* amorphous 1:3:2 indium-gallium-zinc oxide, O atom (neighbours Ga at 1.85 Å (which has 4 O), Ga at 1.96 Å (5 O), In at 2.17 Å (4 O); 3.23 Å from the defect) at an O vacancy (charge +1; the missing O was bonded to 2 In and 2 Zn; nearest metals In at 2.0 Å, Zn at 2.1 Å, Zn at 2.3 Å, In at 2.8 Å and Zn at 3.2 Å): r²SCAN (remark: a learned potential made the glass; this form is never the stable one in HSE06) integrated s spin density within the atom's PAW sphere 0.007 electrons, l = 1 projected spin population in the atom's PAW augmentation sphere 0.083 electrons
* POF3_ads on ruthenium (0001): optB88-vdW//rev-vdW-DF2 (remark: the same calculation in rev-vdW-DF2 missed its lab check on binding energies; some starts fell apart, so it may be short-lived) harmonic ΔG_ads at 200 °C, 10 Pa 0.26 eV, harmonic ΔG_ads at 300 °C, 10 Pa 0.51 eV, harmonic ΔG_ads at 400 °C, 10 Pa 0.75 eV
* β-Si3N4(0001) with 6.0 OH and 6.0 NH per nm², etch step (*N)SiF3 + HCl(g) → *NH + SiClF3(g) (HCl breaking the last Si-N back bond; once the site has reacted with 2 HF), 1.50 nm² cell: RPBE//r2SCAN+rVV10 (remark: not checked against measurements; the reference surface relaxed to a lower form; the surface is metastable, as it has a lower form) adsorption energy ΔE_ads of the unreacted species (more negative = more strongly bound) -0.10 eV, ΔE_rxn with reactants and products at infinite separation -0.72 eV, energy of reaction from infinitely separated reactants to surface-bound products prior to desorption -0.57 eV, desorption energy of the gas-phase product -0.15 eV
* H-terminated Si(111) (one H per top-layer Si atom), surface Si atom (bonded to H and 3 Si; 0.9 Å below the adsorbate-free surface's top heavy atom) beside reacted Cl2 (split into 2 × Cl (on Si)), surface concentration Γ = 0.87 nm⁻²: r2SCAN on r2SCAN+rVV10 geometries (remark: other products may be lower) Si Bader charge (ground state) 0.47 e, final-state Bader charge of Si, including the core-hole charge -0.84 e
* one As atom filling a monovacancy 4.7 Å beneath the Al(111) surface: rev-vdW-DF2 height of As relative to the top atomic plane of the clean surface -4.46 Å, shift of As from its lattice site 0.24 Å, closest arsenic–aluminum contact distance 2.71 Å, partial charge on As from Bader analysis -1.42 e, max. host atom displacement 0.08 Å
* perovskite (BaTiO3)_8 containing 1 substitutional Si at Ti positions, stress-free, space group Cm, pseudocubic axes a ≤ b ≤ c, single domain at 0 K and fixed strain: r2SCAN+rVV10 with PBEsol's Born charges and ε∞ (remark: this method missed its lab check; functionals give different space groups; the cell is polar, so this may be a frozen ferroelectric's response) smallest principal component of the static permittivity tensor 20.3, middle eigenvalue of the static dielectric tensor 121, static dielectric constant ε_s (largest principal component) 150
* perovskite SrTiO3 with 4 Ca for Sr in 8 formula units, one quasi-random cell, (001) film clamped to the lattice of LaNiO3, space group Pm: GGA-PBEsol (remark: not checked against measurements; for one orientation of the dopants) ω_min of the optical phonons at Γ (40-atom cell, nonanalytic term excluded) 32 cm-1, highest zone-centre optical phonon frequency in the 40-atom cell without LO-TO splitting 836 cm-1
* methylated amorphous SiO2 with 2.8 Si-CH3/nm² and 1.4 OH/nm² (model of SiOCH), reaction O-H* + Ru(EtCp)(dmpd) → O-Ru(EtCp)* + Hdmpd (Ru(EtCp)(dmpd) = (2,4-dimethylpentadienyl)(ethylcyclopentadienyl)ruthenium) at a full inhibitor layer of bis(dimethylamino)dimethylsilane (bound by SiMe2(NMe2)2 + H* → SiC4H12N* + C2H7N; 0.7 per nm²), 1.45 nm² periodic slab model: HSE06-D3(BJ)//r2SCAN+rVV10 (remark: not checked against measurements; one patch of a glass that a learned potential made; the slab may have a lower form; the top may be a constrained point on the way into the layer) apparent barrier (transition state vs. separated reactants) 1.17 eV, ΔE_TS, inhibited minus uninhibited surface, each at its best site 0.83 eV
* bare Mo(110) surface, reaction thiophene → C4H4S* (with its ring open), 1.12 nm² periodic slab model: rev-vdW-DF2//r2SCAN+rVV10 (remark: not checked against measurements) reaction energy from the separated reactants to the adsorbed products -4.08 eV
* W (Im-3m, #229), stretched along [210], otherwise unconstrained: r²SCAN tensile Cauchy stress σ at a strain of 15% 31.3 GPa
* one Ca atom on free-standing pristine monolayer h-BN, at the transition state for passing through: r2SCAN+rVV10 energy penalty for distorting the sheet 13.72 eV
* Ti(N(CH3)2)2Cp adsorbed on N/Ti-terminated TiN(100): rev-vdW-DF2 net Bader charge of the adsorbate -0.21 e, ΔΦ upon adsorption (1 adsorbate per 1.34 nm²) -0.35 eV, harmonic ν_max of the adsorbate 3178 cm-1
* wurtzite Zn0.67Mg0.33O with tin substituted on 2.08% of cation sites and a compensating cation-vacancy concentration of 2.08% of cation sites, stress-free, one Zn30Mg16SnO48 SQS, homogeneous ferroelectric reversal along the path through the layered-hexagonal nonpolar reference: r2SCAN+rVV10 mean anion–cation relative displacement 1.066 Å, path-averaged Z* per anion -2.00 e
* bare cubic TaN(100), distorted, surface Ta atom (bonded to 5 N, and to O of the adsorbate; 0.6 Å below the adsorbate-free surface's top heavy atom) beside intact adsorbed MeOH, coverage 0.65 per nm²: r2SCAN ΔSCF on r2SCAN+rVV10 geometries (remark: its lab check passed, but had no case like this; the thin slab distorts; the surface is metastable, as it has a lower form; the slab is probably too thin, so it may be 0.4 eV off) ΔE_B(Ta 4f7/2) relative to the substrate line -0.09 eV, initial-state Ta 4f7/2 chemical shift referenced to the substrate signal -0.22 eV, relaxation contribution to the Ta 4f7/2 chemical shift with respect to the substrate peak 0.13 eV
* Heusler Cu2TiIn (Fm-3m), r2SCAN structure: r2SCAN+SOC ρ₀λ product (constant mean free path approximation) 12.4 ×10⁻¹⁶ Ω m²
* single-layer MoS2 with 8.6 adsorbed Cl atoms per nm², removal of one surface atom as MoCl5(g), in-plane supercell area: 1.40 nm2: rev-vdW-DF2//r2SCAN+rVV10 (remark: not checked against measurements; a rebuilt layer, which a real surface needn't reach; an upper bound) E_removal (easiest site found, any ligands from the surface) 1.34 eV
* CsCl-type LiPb, no grain boundaries, completely diffuse surface scattering, orientation average: RPBE + a Boltzmann size-effect model (remark: not checked against measurements; its bulk resistivity comes from a calculation that missed its lab check; the phonons aren't converged; the lattice has imaginary phonons at 295 K in one or more functionals) line resistivity at 295 K (5 nm CD, aspect ratio 1) 34.4 micro-ohm cm, line resistivity at 295 K (10 nm CD, aspect ratio 1) 24.2 micro-ohm cm, line resistivity at 295 K (20 nm CD, aspect ratio 1) 19.4 micro-ohm cm, line resistivity at 295 K (50 nm CD, aspect ratio 1) 16.8 micro-ohm cm
* gaseous InH2(AsH3)⁺, cation of: (arsine)dihydridoindium: ωB97M-V//ωB97X-D3(BJ) ground-state multiplicity 1
* amorphous InGaZnO4 (cooled at 270 K/ps), O atom (bonded to 2 In, 1 Ga and 1 Zn; 3.82 Å from the defect) at an O vacancy (charge 0; the missing O was bonded to 3 In and 1 Ga; nearest metals In at 1.5 Å, In at 2.1 Å, In at 2.4 Å, Ga at 2.8 Å and In at 3.7 Å): r²SCAN (remark: such values missed their lab check; a learned potential made the glass) ¹⁷O NMR quadrupolar coupling parameter C_Q 3.51 MHz, EFG asymmetry parameter η 0.37
* amorphous 2:1:1 indium-gallium-zinc oxide, Zn atom (bonded to 4 O at 1.92 to 2.13 Å), undefected host, quenched structure no. 6: r²SCAN (remark: such values missed their lab check; a learned potential made the glass; the sign means little, as η is near 1) nuclear quadrupole coupling constant C_Q of ⁶⁷Zn 26.7 MHz, EFG asymmetry parameter η 0.98
* [Fe(C6H4N3)(H2O)5]⁺(aq), octahedral, quintet, ligand bound by 1 ring N; ligand, in any protonation state: benzotriazole: ωB97M-V/SMD//B3LYP-D4 with no outer waters WBI(Fe–N_ring) 0.21, lowest Fe–O(H2O) WBI 0.15, max. WBI(Fe–OH2) 0.17
* reaction C2HF(g) + e⁻ → C2H(g) + F⁻(g), parent molecule: fluoroacetylene: ωB97M-V//ωB97X-D3(BJ) (remark: not checked against measurements) thermochemical threshold at 0 K 2.41 eV
* Al(CH3)3 adsorbed on Al-terminated θ-CuAl2(001) precovered with 1.6 acac per nm², 1.83 nm² cell, acac: acetylacetonate: r2SCAN+rVV10//rev-vdW-DF2 (remark: the same calculation in rev-vdW-DF2 missed its lab check on clean surfaces; the surface itself rearranges; the clean surface's cell may differ in width; it binds differently on the clean surface) ΔΔE_ads vs. clean surface (positive = weaker binding) 0.01 eV
* isolated slab with 8 metal-atom layers built from bulk P42/nmc ZrO2 in the (100) orientation, top and bottom surfaces each with 1 × (3 O removed, 2 N put in their place) per 37 Å² in-plane cell, indices in the 3.6 × 3.6 × 5.2 Å basis: PBEsol on r2SCAN+rVV10 geometries (remark: not checked against measurements) polymorph energy of the bulk from which the slab was cut, measured from the monoclinic (P21/c) bulk 78.7 meV per cation